Calculated properties

BaMnP [P4/nmm], (100) surface, 3.8 Å film; r2SCAN (remark: doubtful); spin polarization near EF -32.00 %